| crystal | space group | theory | result |
|---|---|---|---|
| La₄ON₃ | Pm3̄m, no. 221 | DFT-r2SCAN | average QTAIM atomic volume of La 20.2 Å³; average QTAIM atomic volume of O 14.4 Å³; average QTAIM atomic volume of N 16.8 Å³ |
| Sr₂Pd₄AlGe₃ | P4̄m2, no. 115 | DFT-r2SCAN | average QTAIM atomic volume of Sr 18.1 Å³; average QTAIM atomic volume of Pd 23.2 Å³; average QTAIM atomic volume of Al 10.5 Å³; average QTAIM atomic volume of Ge 19.3 Å³ |
| ScTiAg | Cmcm, no. 63 | DFT-r2SCAN | average QTAIM atomic volume of Sc 12.4 Å³; average QTAIM atomic volume of Ti 19.6 Å³; average QTAIM atomic volume of Ag 24.9 Å³ |
| Ag(NH₃)Br | P2₁/m, no. 11 | r²SCAN+rVV10 | average QTAIM atomic volume of Ag 21.1 Å³; average QTAIM atomic volume of N 15.1 Å³; average QTAIM atomic volume of H 3.6 Å³; average QTAIM atomic volume of Br 33.2 Å³ |
| Sn₃BrCl₅ | C2/m, no. 12 | r²SCAN+rVV10 | average QTAIM atomic volume of Sn 24.0 Å³; average QTAIM atomic volume of Br 39.4 Å³; average QTAIM atomic volume of Cl 33.9 Å³ |
| Sr4PdAg | C2/c | DFT-r2SCAN | average QTAIM atomic volume of Sr 29.3 Å³; average QTAIM atomic volume of Pd 45.4 Å³; average QTAIM atomic volume of Ag 59.5 Å³ |
| L10 VIr | P4/mmm, no. 123 | DFT-r2SCAN | average QTAIM atomic volume of V 9.1 Å³; average QTAIM atomic volume of Ir 18.3 Å³ |
| Pd₁₃Pt₂ | P1̄, no. 2 | DFT-r2SCAN | average QTAIM atomic volume of Pd 14.8 Å³; average QTAIM atomic volume of Pt 16.7 Å³ |
| Cu₂AgGa₂ | Cmmm, no. 65 | DFT-r2SCAN | average QTAIM atomic volume of Cu 12.6 Å³; average QTAIM atomic volume of Ag 19.1 Å³; average QTAIM atomic volume of Ga 15.8 Å³ |
| SrYIn | P4/nmm, no. 129 | DFT-r2SCAN | average QTAIM atomic volume of Sr 25.8 Å³; average QTAIM atomic volume of Y 21.4 Å³; average QTAIM atomic volume of In 61.1 Å³ |
| MnAu₂ | I4/mmm, no. 139 | DFT-r2SCAN | average QTAIM atomic volume of Mn 10.9 Å³; average QTAIM atomic volume of Au 19.7 Å³ |
| Cr₂TiO₅ | Cmcm, no. 63 | r²SCAN+U | average QTAIM atomic volume of Cr 7.8 Å³; average QTAIM atomic volume of Ti 7.2 Å³; average QTAIM atomic volume of O 13.1 Å³ |
| Mg₄In₄Ga | I4/mmm, no. 139 | DFT-r2SCAN | average QTAIM atomic volume of Mg 8.5 Å³; average QTAIM atomic volume of In 34.2 Å³; average QTAIM atomic volume of Ga 31.0 Å³ |
| Fe2Sn3 | P-4c2 | DFT-r2SCAN | average QTAIM atomic volume of Fe 14.3 Å³; average QTAIM atomic volume of Sn 22.2 Å³ |
| LuCoGe₂ | Cmcm, no. 63 | DFT-r2SCAN | average QTAIM atomic volume of Lu 15.0 Å³; average QTAIM atomic volume of Co 14.1 Å³; average QTAIM atomic volume of Ge 19.2 Å³ |
| La₅FeZn₂ | Pbam, no. 55 | DFT-r2SCAN | average QTAIM atomic volume of La 27.8 Å³; average QTAIM atomic volume of Fe 28.1 Å³; average QTAIM atomic volume of Zn 30.6 Å³ |
| ZnHf4N3 | P63/mmc | DFT-r2SCAN | average QTAIM atomic volume of Zn 21.5 Å³; average QTAIM atomic volume of Hf 12.7 Å³; average QTAIM atomic volume of N 12.0 Å³ |
| MgCoNiAl | F-43m | DFT-r2SCAN | average QTAIM atomic volume of Mg 4.8 Å³; average QTAIM atomic volume of Co 18.6 Å³; average QTAIM atomic volume of Ni 18.8 Å³; average QTAIM atomic volume of Al 7.9 Å³ |
| Sc₃Zr₃RuBi₂ | P6̄2m, no. 189 | DFT-r2SCAN | average QTAIM atomic volume of Sc 12.5 Å³; average QTAIM atomic volume of Zr 20.6 Å³; average QTAIM atomic volume of Ru 32.2 Å³; average QTAIM atomic volume of Bi 35.2 Å³ |
| Sc₅Cu₄Ag | P4/mmm, no. 123 | DFT-r2SCAN | average QTAIM atomic volume of Sc 11.7 Å³; average QTAIM atomic volume of Cu 22.6 Å³; average QTAIM atomic volume of Ag 26.4 Å³ |
| Na₃LiHf₂Se₆ | C2/m, no. 12 | DFT-r2SCAN | average QTAIM atomic volume of Na 9.4 Å³; average QTAIM atomic volume of Li 4.0 Å³; average QTAIM atomic volume of Hf 13.3 Å³; average QTAIM atomic volume of Se 36.0 Å³ |
| C₂H₄Cl₂Pt | P1̄, no. 2 | r²SCAN+rVV10 | average QTAIM atomic volume of Pt 20.0 Å³; average QTAIM atomic volume of C 10.3 Å³; average QTAIM atomic volume of H 6.0 Å³; average QTAIM atomic volume of Cl 27.8 Å³ |
| Lu₂FeGa₈ | P4/mmm, no. 123 | DFT-r2SCAN | average QTAIM atomic volume of Lu 14.4 Å³; average QTAIM atomic volume of Fe 13.4 Å³; average QTAIM atomic volume of Ga 18.4 Å³ |
| C₁₃H₂₀O₆S | P1̄, no. 2 | r²SCAN+rVV10 | average QTAIM atomic volume of C 7.2 Å³; average QTAIM atomic volume of H 5.7 Å³; average QTAIM atomic volume of O 16.2 Å³; average QTAIM atomic volume of S 6.8 Å³ |
| Y₄SbTe₃ | Cmmm, no. 65 | r²SCAN+rVV10 | average QTAIM atomic volume of Y 17.2 Å³; average QTAIM atomic volume of Sb 41.4 Å³; average QTAIM atomic volume of Te 41.0 Å³ |
| Ba2SrWN4 | Pmn21 | DFT-r2SCAN | average QTAIM atomic volume of Ba 28.2 Å³; average QTAIM atomic volume of Sr 20.4 Å³; average QTAIM atomic volume of W 13.5 Å³; average QTAIM atomic volume of N 20.3 Å³ |
| ZrTeSe | C2/m, no. 12 | r²SCAN+rVV10 | average QTAIM atomic volume of Zr 14.1 Å³; average QTAIM atomic volume of Te 39.5 Å³; average QTAIM atomic volume of Se 32.1 Å³ |
| Sc₂Co₃Zn | P6₃/mmc, no. 194 | DFT-r2SCAN | average QTAIM atomic volume of Sc 11.1 Å³; average QTAIM atomic volume of Co 16.1 Å³; average QTAIM atomic volume of Zn 15.9 Å³ |
| ZnGa₁₄Sn | P4/mmm, no. 123 | DFT-r2SCAN | average QTAIM atomic volume of Zn 16.6 Å³; average QTAIM atomic volume of Ga 18.2 Å³; average QTAIM atomic volume of Sn 22.3 Å³ |
| CuTeBr | P2₁/c, no. 14 | r²SCAN+rVV10 | average QTAIM atomic volume of Cu 13.4 Å³; average QTAIM atomic volume of Te 32.6 Å³; average QTAIM atomic volume of Br 34.1 Å³ |
| Nb6Mo3Ru | P21/m | DFT-r2SCAN | average QTAIM atomic volume of Nb 15.4 Å³; average QTAIM atomic volume of Mo 18.4 Å³; average QTAIM atomic volume of Ru 19.8 Å³ |
| NbFeSb half-Heusler | - | DFT-r2SCAN | average QTAIM atomic volume of Nb 15.2 Å³; average QTAIM atomic volume of Fe 14.1 Å³; average QTAIM atomic volume of Sb 22.7 Å³ |